HSE run on PbTl2Se2O8 in R-3m finished: mass per unit volume = 6.638 g/cm3, mean distance to the closest neighbouring atom = 1.868 angstrom, length of lattice vector a = 5.863 angstrom, length of lattice vector c = 22.73 angstrom, average distance from the Pb site to its 6 nearest neighbors = 2.644 angstrom
r²SCAN run on perovskite SrNbNO2 finished: mass per unit volume = 5.777 g/cm3, mean distance to the closest neighbouring atom = 2.149 angstrom, length of lattice vector a = 5.640 angstrom, length of lattice vector c = 8.188 angstrom, minimum distance from Nb to any other atom = 2.031 angstrom
HSE run on CsTl2NbTe4 in I-42m finished: mass per unit volume = 5.760 g/cm3, mean distance to the closest neighbouring atom = 2.963 angstrom, length of lattice vector a = 8.396 angstrom, length of lattice vector c = 9.366 angstrom, average distance from the Te site to its first coordination shell = 2.603 angstrom
HSE06+D3 run on C18H10Br2N2 in P21/c finished: mass per unit volume = 1.961 g/cm3, mean distance to the closest neighbouring atom = 1.218 angstrom, length of lattice vector a = 15.04 angstrom, b-axis lattice constant = 5.868 angstrom, angle β between the conventional lattice vectors a and c = 100.2 °, average distance from the Br site to its first coordination shell = 1.888 angstrom
HSE run on ordered Rb0.5Na0.5AgTe in P-3m1 finished: mass per unit volume = 5.285 g/cm3, mean distance to the closest neighbouring atom = 3.032 angstrom, length of lattice vector a = 4.807 angstrom, average distance from the Na site to its 12 nearest neighbors = 3.332 angstrom
r²SCAN run on ordered Ta1.5Nb0.5WCo in Pmm2 (remark: doubtful: a missing or small moment may come from starting with too little spin, or none) finished: mass per unit volume = 15.00 g/cm3, mean distance to the closest neighbouring atom = 2.691 angstrom, length of lattice vector a = 3.167 angstrom, b-axis lattice constant = 6.389 angstrom, length of lattice vector c = 6.134 angstrom, average distance from the Co site to its 8 nearest neighbors = 2.696 angstrom
GGA-PBEsol run on Mn2Fe5Zn in I4/mmm (remark: doubtful) finished: mass per unit volume = 8.707 g/cm3, mean distance to the closest neighbouring atom = 2.425 angstrom, length of lattice vector a = 3.516 angstrom, length of lattice vector c = 14.02 angstrom, average distance from the Zn site to its 14 nearest neighbors = 2.654 angstrom
GGA-PBEsol run on Ca2LuCo7P3 in I-4m2 finished: mass per unit volume = 6.995 g/cm3, mean distance to the closest neighbouring atom = 2.364 angstrom, length of lattice vector a = 3.805 angstrom, length of lattice vector c = 24.93 angstrom, average distance from the Co site to its first coordination shell = 2.417 angstrom
r²SCAN run on YCoNiAs2 in P4/nmm finished: mass per unit volume = 7.588 g/cm3, mean distance to the closest neighbouring atom = 2.484 angstrom, length of lattice vector a = 4.097 angstrom, length of lattice vector c = 9.291 angstrom, average distance from the Y site to its 18 nearest neighbors = 3.151 angstrom
HSE run on ZnAl3AsSe4 in P1 finished: mass per unit volume = 4.132 g/cm3, mean distance to the closest neighbouring atom = 2.407 angstrom, length of lattice vector a = 5.587 angstrom, b-axis lattice constant = 6.779 angstrom, length of lattice vector c = 6.844 angstrom, average distance from the Al site to its 4 nearest neighbors = 2.413 angstrom
r²SCAN run on MnFe2Si in P4_2/mmc finished: mass per unit volume = 7.481 g/cm3, mean distance to the closest neighbouring atom = 2.392 angstrom, length of lattice vector a = 5.583 angstrom, length of lattice vector c = 5.546 angstrom
GGA-PBEsol run on ordered LiIn0.5Al0.5STe0.5Se0.5 in P1 finished: mass per unit volume = 3.684 g/cm3, mean distance to the closest neighbouring atom = 2.392 angstrom, length of lattice vector a = 5.870 angstrom, b-axis lattice constant = 5.903 angstrom, length of lattice vector c = 17.05 angstrom
GGA-PBEsol run on Zn2Pb3S3Se2 in Imm2 finished: mass per unit volume = 7.306 g/cm3, mean distance to the closest neighbouring atom = 2.664 angstrom, length of lattice vector a = 3.910 angstrom, b-axis lattice constant = 5.807 angstrom, length of lattice vector c = 20.15 angstrom, average distance from the Zn site to its 6 nearest neighbors = 2.725 angstrom
r²SCAN run on cubic perovskite BaTiO3, -0.8% equibiaxial strain in (001) finished: mass per unit volume = 6.124 g/cm3, mean distance to the closest neighbouring atom = 2.153 angstrom, min. O–1NN distance = 1.983 angstrom, largest O–ligand distance in the first coordination shell = 2.010 angstrom, strain perpendicular to the (001) plane = 0.586 % [measured: unstrained BaTiO3 (cubic, Pm-3m): density = 6.02 g/cm³]
GGA-PBEsol run on MnNi5Pd2 in I4/mmm finished: mass per unit volume = 9.944 g/cm3, mean distance to the closest neighbouring atom = 2.490 angstrom, length of lattice vector a = 3.643 angstrom, length of lattice vector c = 14.13 angstrom, average distance from the Pd site to its 12 nearest neighbors = 2.602 angstrom
r²SCAN run on Cr2TeO6 in P4_2/mnm, AFM stacking of FM (100) layers finished: mass per unit volume = 5.807 g/cm3, mean distance to the closest neighbouring atom = 1.940 angstrom